First-principles data

Within OFR2, η-manganese(II) nitride (FM spin arrangement) is found to have a magnetic moment of 1.91 μ_B/atom.

Within PBEsol, Ga3B2Sb5 (I-4m2) is found to have a density of states within about 0.2 eV of the Fermi energy of 0.052 states/eV per atom.